First-principles data

Calculations on triclinic YAsS4 (space group P-1, #2) with r²SCAN + spin-orbit coupling yield a VB spin splitting of 0.00 meV, a valence-band linear Rashba/Dresselhaus spin-splitting coefficient of 0.00 eV Å, a spin splitting of the conduction band of 0.00 meV and a CB spin-splitting coefficient α of 0.00 eV Å.
With r²SCAN + spin-orbit coupling, we obtain for monoclinic AlC4N2H4Br3 (space group C2/c, #15) a VB spin splitting of 0.00 meV, a valence-band linear Rashba/Dresselhaus spin-splitting coefficient of 0.00 eV Å, a spin splitting of the conduction band of 0.00 meV and a CB spin-splitting coefficient α of 0.00 eV Å.
Calculations on orthorhombic Lu4O4Se3 (space group Amm2, #38) with r²SCAN + spin-orbit coupling yield a VB spin splitting of 0.00 meV, a spin splitting of the conduction band of 0.00 meV and a CB spin-splitting coefficient α of 0.12 eV Å.
Calculations on rhombohedral KLi2LaCl6 (space group R3, #146) with r²SCAN + spin-orbit coupling yield a VB spin splitting of 11 meV, a valence-band linear Rashba/Dresselhaus spin-splitting coefficient of 0.10 eV Å and a spin splitting of the conduction band of 8 meV.
Calculations on monoclinic CsRb3K2F6 (space group C2/m, #12) with r²SCAN + spin-orbit coupling yield a VB spin splitting of 0.00 meV, a valence-band linear Rashba/Dresselhaus spin-splitting coefficient of 0.00 eV Å, a spin splitting of the conduction band of 0.00 meV and a CB spin-splitting coefficient α of 0.00 eV Å.
With r²SCAN + spin-orbit coupling, we obtain for KCd2AlF8 (space group P2/m) a VB spin splitting of 0.00 meV, a valence-band linear Rashba/Dresselhaus spin-splitting coefficient of 0.00 eV Å, a spin splitting of the conduction band of 0.00 meV and a CB spin-splitting coefficient α of 0.00 eV Å.
Calculations on CaMoO4 (space group C2/m) with r²SCAN + spin-orbit coupling yield a VB spin splitting of 0.00 meV, a valence-band linear Rashba/Dresselhaus spin-splitting coefficient of 0.00 eV Å, a spin splitting of the conduction band of 0.00 meV and a CB spin-splitting coefficient α of 0.00 eV Å.
Calculations on triclinic Ba11Nb6S28 (space group P1, #1) with r²SCAN + spin-orbit coupling yield a VB spin splitting of 0.00 meV, a spin splitting of the conduction band of 0.00 meV and a CB spin-splitting coefficient α of 0.07 eV Å.
With r²SCAN + spin-orbit coupling, we obtain for monoclinic C12H15ClFN (space group P21, #4) a VB spin splitting of 0.00 meV and a spin splitting of the conduction band of 0.00 meV.
With r²SCAN + spin-orbit coupling, we obtain for C17H15NO4S (space group P-1) a VB spin splitting of 0.00 meV, a valence-band linear Rashba/Dresselhaus spin-splitting coefficient of 0.00 eV Å, a spin splitting of the conduction band of 0.00 meV and a CB spin-splitting coefficient α of 0.00 eV Å.
With r²SCAN + spin-orbit coupling, we obtain for Ca3TeO6 (space group P21/c) a VB spin splitting of 0.00 meV, a valence-band linear Rashba/Dresselhaus spin-splitting coefficient of 0.00 eV Å, a spin splitting of the conduction band of 0.00 meV and a CB spin-splitting coefficient α of 0.00 eV Å.
Calculations on Bi4V2O11 (space group Cm) with r²SCAN + spin-orbit coupling yield a VB spin splitting of 8 meV, a valence-band linear Rashba/Dresselhaus spin-splitting coefficient of 0.18 eV Å and a spin splitting of the conduction band of 120 meV.
With r²SCAN + spin-orbit coupling, we obtain for tetragonal C24H20AlCl4P (space group I-4, #82) a VB spin splitting of 3 meV and a spin splitting of the conduction band of 0.00 meV.
With r²SCAN + spin-orbit coupling, we obtain for monoclinic PdTeO3 (space group C2/m, #12) a VB spin splitting of 0.00 meV, a valence-band linear Rashba/Dresselhaus spin-splitting coefficient of 0.00 eV Å, a spin splitting of the conduction band of 0.00 meV and a CB spin-splitting coefficient α of 0.00 eV Å.
With r²SCAN + spin-orbit coupling, we obtain for orthorhombic InI2 (space group Pnna, #52) a VB spin splitting of 0.00 meV, a valence-band linear Rashba/Dresselhaus spin-splitting coefficient of 0.00 eV Å, a spin splitting of the conduction band of 0.00 meV and a CB spin-splitting coefficient α of 0.00 eV Å.
Calculations on K2ZrAs2S6 (space group P-3) with r²SCAN + spin-orbit coupling yield a VB spin splitting of 0.00 meV, a valence-band linear Rashba/Dresselhaus spin-splitting coefficient of 0.00 eV Å, a spin splitting of the conduction band of 0.00 meV and a CB spin-splitting coefficient α of 0.00 eV Å.